Calculated properties

formula	symmetry	system	functional	remark	result
gaseous C6H4F (SMILES Fc1[c]cccc1)	-	-	ωB97M-V//ωB97X-D3(BJ)	not checked against measurements	electron affinity (adiabatic) 1.78 eV
bulk wz-Al$_{0.67}$Sc$_{0.33}$N	-	ordered alloy with zigzag chains of the rarer cation, stress-free	PBEsol on r²SCAN+rVV10 geometries	not checked against measurements	calculated energy gap 2.80 eV
two layers of pseudomorphic Re on Ru(0001)	-	-	r²SCAN+rVV10	the added element's arrangement is assumed	E$_d$ − E$_F$ (outermost-layer Re atoms) -0.59 eV
4H-silicon carbide	-	C vacancy defect adjacent to substitutional N on the C site, 4H polytype, charge 0, spin 1/2, on the hexagonal site of C and the quasi-cubic site of C, about Cs symmetry, nucleus: Si with 3 C at 1.88 to 1.92 Å and 1 Si at 2.63 Å, with the most spin, mean of 2 alike	HSE06 hybrid DFT	-	net spin within the atom's Voronoi cell 0.227 electrons; s-projected spin magnetization within the atom's PAW sphere 0.025 electrons; PAW-sphere p spin population of the atom 0.088 electrons; d-projected spin magnetization within the atom's PAW sphere 0.006 electrons
gaseous Hf(vinyl)(OMe)3	-	name: trimethoxo(vinyl)hafnium	B2GP-PLYP-D3(BJ)//ωB97X-D3(BJ)	not checked against measurements	VIE 9.20 eV; adiabatic ionization energy 8.13 eV
isolated Zn atom dissolved in compacted a-SiO$_2$	-	mean over cells' lowest sites	r2SCAN meta-GGA	not checked against measurements; the glass is a bond-switching model	(2+/0) level relative to the valence band maximum 2.73 eV
interstitial Mg atom in OSG (SiCOH) with two methyl groups per three Si atoms	-	charge +2, mean over cells	HSE06 on r²SCAN geometries	not checked against measurements; the glass is a bond-switching model; a saddle is unconfirmed	barrier to diffuse 10 Å from its lowest-energy site 2.00 eV
gaseous SnI3⁺	-	cation of: tin triiodide	ωB97M-V//ωB97X-D3(BJ)	-	spin multiplicity of the lowest electronic state 1
(Y, Nb)-codoped t-HfO$_2$ (P42/nmc) with dopants on 6.25% and 6.25% of cation sites, respectively	-	stress-free, one quasi-random Hf28Y2Nb2O64 cell	r2SCAN meta-GGA	not checked against measurements; the tetragonal cell is distorted, and is tetragonal only on average; the cell is held, and may deform if free	direction-averaged optical permittivity 4.76
Al$_2$Ca intermetallic	Fd$\bar{3}$m	0.2 at.% excess Ca	r²SCAN + transition-state theory with r²SCAN vibrations	this method missed its lab check on diffusion in compounds; a lower path may exist	Arrhenius activation energy of the Al net-transport diffusion coefficient (not the tracer one) at 300 °C 1.54 eV; base-10 logarithm of the net-transport diffusion coefficient of aluminum, as distinct from its tracer value, in cm²/s at 100 °C -23.2; base-10 logarithm of the net-transport diffusion coefficient of aluminum, as distinct from its tracer value, in cm²/s at 300 °C -16.0; base-10 logarithm of the net-transport diffusion coefficient of aluminum, as distinct from its tracer value, in cm²/s at 400 °C -14.0; diffusion prefactor D$_0$ for net transport of aluminum, not tracer 0.004 cm²/s; activation volume for net-transport (non-tracer) diffusion of Al 0.80 atomic volumes
one added water molecule (whole or as two hydroxyls) in amorphous InGaZnO4 of low density (4.75 g/cm³)	-	at a site beside a void where it rests at charge 0 as two hydroxyls, with O bonded to Zn at 2.08 Å, Zn at 2.13 Å, Zn at 2.16 Å, and O bonded to Zn at 1.99 Å, In at 2.12 Å, Fermi level at the conduction band minimum, against water vapour	HSE06 (relaxed in HSE06)	a learned potential made the glass; not checked against measurements, and a related check on crystals missed; without dispersion; one site in one model	charged-state formation energy (q = 0) -2.34 eV
gaseous AlHBr2	-	name: dibromohydridoaluminium	ωB97M-V//ωB97X-D3(BJ)	not checked against measurements	electron affinity (adiabatic) 1.01 eV; E(neutral) − E(anion) at the anion's equilibrium geometry 2.08 eV
gas-phase ion-pair formation e⁻ + Mn(MeCp)(CO) → Mn(CO)⁺ + MeCp⁻ + e⁻	-	-	ωB97M-V//ωB97X-D3(BJ)	not checked against measurements	thermochemical threshold at 0 K 8.26 eV
Pca2₁ Hf$_{0.5}$Zr$_{0.5}$O$_2$ with In on 6.25% and Ta on 6.25% of the cation sites	-	stress-free, one quasi-random Hf14Zr14In2Ta2O64 cell, single domain, axis 1 the long one and 3 along the polarization as counted from fluorite	DFT (PBEsol)	not checked against measurements	piezoelectric stress coefficient e$_{33}$ -1.47 C m⁻²; piezoelectric stress coefficient e$_{31}$ -1.85 C m⁻²; piezoelectric stress coefficient e$_{32}$ -1.55 C m⁻²; piezoelectric stress coefficient e$_{15}$ -0.27 C m⁻²; piezoelectric stress coefficient e$_{24}$ 0.71 C m⁻²
gaseous ZrCl4	-	name: zirconium tetrachloride	ωB97M-V//ωB97X-D3(BJ)	-	Zr 4d AO contribution to the excess-electron MO (optimized anion) 70 %; Cl 3p AO contribution to the excess-electron MO (optimized anion) 14 %; Zr 5s AO contribution to the excess-electron MO (optimized anion) 8 %; proportion of the additional electron's orbital in the relaxed negative ion not described by the free atoms' occupied shells 8 %; √⟨r²⟩ of the excess-electron orbital at the anion's equilibrium structure 1.6 angstrom
tetragonal P4mm KNbO$_3$(001) ferroelectric capacitor with Al(001) electrodes under short-circuit boundary conditions	-	17 cation planes thick, ending in NbO2, fcc Al strained to fit the film, abrupt single-domain model	TASK on r²SCAN+rVV10 geometries	the same calculation in HSE06 missed its lab check; sensitive to the k-mesh; carriers spilled into the film in r2SCAN+rVV10, so barriers and fields reflect a pinned band edge, not the interface	electron SBH at the interface on the tail side of the polarization vector -0.33 eV; Schottky barrier for electrons Φ$_{Bn}$ (P toward the contact) -0.31 eV; E$_F$ − E$_V$ at the interface that the polarisation points away from 2.77 eV; p-type Schottky barrier with polarisation pointing towards the interface 2.76 eV
amorphous gallium zinc oxide with an atomic Ga:Zn ratio of 1:5	-	Ga atom (with a share of the trapped electrons; neighbours O at 1.93, 1.99, 2.01 and 2.08 Å; nearest metal Zn at 2.39 Å; 2.26 Å from the defect) at an O vacancy holding one H (charge -1; as H on metal; the missing O was bonded to 1 Ga and 3 Zn; nearest metals Zn at 1.4 Å, Zn at 1.9 Å, Zn at 2.0 Å, Ga at 2.3 Å and Zn at 3.3 Å)	r2SCAN meta-GGA	not checked against measurements; a learned potential made the glass; it may ionize in a larger cell; metals trap two of the electrons, and in HSE06 such forms are almost never as stable as charge +1; without the cell's charged background, about 0.2 eV higher per unit of positive charge; with the core hole its sign may differ	initial-state contribution to the Ga 1s binding energy shift from the average over Ga atoms in the defect-free film -0.35 eV; initial-state gallium 1s core-electron binding energy minus that of the same atom without the defect -0.23 eV
LiCu$_2$Si (lithium copper silicide)	Fm$\bar{3}$m	averaged over orientations, single crystal with fully diffuse surfaces	RPBE + a Boltzmann size-effect model	not checked against measurements; its bulk resistivity comes from a calculation that missed its lab check	square-wire resistivity at 295 K and 5 nm linewidth 24.1 μΩ cm; square-wire resistivity at 295 K and 10 nm linewidth 15.1 μΩ cm; square-wire resistivity at 295 K and 20 nm linewidth 10.4 μΩ cm; square-wire resistivity at 295 K and 50 nm linewidth 7.62 μΩ cm
gas-phase electron-impact dissociative ionization P(O)H$_2$ + e⁻ → O⁺ + PH$_2$ + 2e⁻	-	-	ωB97M-V//ωB97X-D3(BJ)	not checked against measurements	thermochemical threshold at 0 K 18.40 eV
amorphous gallium zinc oxide with an atomic Ga:Zn ratio of 1:1	-	Ga atom (neighbours O at 1.84, 1.85, 1.86 and 1.95 Å; nearest metal Zn at 2.76 Å; 4.65 Å from the defect) at an O vacancy (charge +1; the missing O was bonded to 1 Ga and 2 Zn; nearest metals Zn at 1.6 Å, Zn at 2.0 Å, Ga at 2.8 Å, Ga at 3.2 Å and Ga at 3.4 Å)	HSE06 on r²SCAN geometries	not checked against measurements; a learned potential made the glass; this method's Ga and In couplings were 30 to 70% too small in two measured radicals; the isotropic part lacks core polarization; this form is never the stable one in HSE06	⁶⁹Ga isotropic HFC constant 40.2 MHz; smallest-magnitude principal component of the ⁶⁹Ga HFC tensor 38.9 MHz; principal ⁶⁹Ga HFCC (middle in magnitude) 39.2 MHz; principal ⁶⁹Ga hyperfine coupling constant of largest magnitude 42.5 MHz
one Mo atom on a substrate-free 1H-WSe$_2$ single layer with an isolated Se vacancy in the upper atomic plane of Se	-	at the transition state for passing through	r²SCAN+rVV10	the top is a crossing of two electronic states	sheet deformation energy 3.75 eV
gas-phase reaction [YI3]2 → 2 YI3	-	-	a collision-limit estimate on ωB97M-V//PBE0-D3(BJ)	not checked against measurements	upper limit of log10 k∞ (k∞ in s⁻¹) at 200 °C -3.4; upper limit of log10 k∞ (k∞ in s⁻¹) at 300 °C 0.5; upper limit of log10 k∞ (k∞ in s⁻¹) at 400 °C 3.3
sapphire (aluminum oxide)	-	O vacancy defect, charge +1, spin 1/2, about C2 symmetry, nucleus: O with 4 Al at 1.87 to 1.96 Å, 3.25 Å from the atom with the most spin, mean of 2 alike	HSE06 hybrid DFT	-	a$_{iso}$(¹⁷O) -24.0 MHz; ¹⁷O anisotropic hfi parameter (A∥ − a)/2 -4.61 MHz; ¹⁷O C$_Q$ 2.66 MHz; EFG asymmetry (V$_{xx}$ − V$_{yy}$)/V$_{zz}$ 0.36; net spin within the atom's Voronoi cell 0.038 electrons; s-projected spin magnetization within the atom's PAW sphere 0.003 electrons
gas-phase protolysis MoO2Cl2 + (CH3)2NNH2 → MoO2(CH3N(CH3)NH)Cl + HCl	-	-	transition-state theory with Eckart tunneling on ωB97M-V//ωB97X-D3(BJ)	this method missed its lab check on rates	base-10 logarithm of the high-pressure-limit probability of reaction per collision at 100 °C -8.1; base-10 logarithm of the high-pressure-limit probability of reaction per collision at 200 °C -7.7; base-10 logarithm of the high-pressure-limit probability of reaction per collision at 300 °C -7.5; base-10 logarithm of the high-pressure-limit probability of reaction per collision at 400 °C -7.3